Computed values

Crystal	System	Functional	Remark	Result
H-terminated Si(100)-(2×1) (initially one H per dimer atom) with 1.7 H atoms per nm² replaced by Br	recoil ejection of Br from the surface, Br knocked outward at 0° to the surface normal, no atom higher, 1 Br-Si bond to the substrate, 1.18 nm² supercell at 0 K	r2SCAN molecular dynamics	this method missed its lab check on differences between elements' cohesive energies; from the kinematics of one elastic head-on hit from behind, so not a sputtering threshold	min. He ion impact energy for threshold recoil 26.5 eV; min. Ne ion impact energy for threshold recoil 7.49 eV; min. Ar ion impact energy for threshold recoil 5.42 eV; min. Kr ion impact energy for threshold recoil 4.82 eV; min. Xe ion impact energy for threshold recoil 5.12 eV; critical electron-beam energy for recoil ejection 153 keV
amorphous In-Ga-Zn oxide (In:Ga:Zn = 3:1:1)	In atom (with a share of the trapped electrons; neighbours O at 2.14, 2.21 and 2.26 Å; nearest metal Ga at 3.13 Å; 1.3 Å from the defect) at an O vacancy (charge 0; the missing O was bonded to 2 In and 1 Zn; nearest metals In at 1.3 Å, In at 2.2 Å, Zn at 2.8 Å, Ga at 3.2 Å and In at 3.5 Å)	r²SCAN	a learned potential made the glass; includes a lasting rearrangement of the glass	Δn_s in the atomic sphere relative to the same atom without the defect 0.25
InP (F-43m) with 6.25% of the P atoms replaced by Se (1.2×10²¹ cm⁻³)	periodically arranged neutral impurities, cell dimensions from r2SCAN+rVV10 for the undoped crystal, no spin-orbit interaction	TASK on r2SCAN geometries	the same calculation in HSE06 missed its lab check	theoretical doping-induced band gap change between the host-like band edges -0.056 eV
S transport along the Σ9 (221) symmetric [1-10]-tilt grain boundary in face-centered cubic Ag	-	r²SCAN	this method missed its lab check; may depend on the cell's width	activation energy in the easiest direction minus the bulk value -0.60 eV; activation energy in the easiest direction minus the bulk value, plus the segregation energy -0.99 eV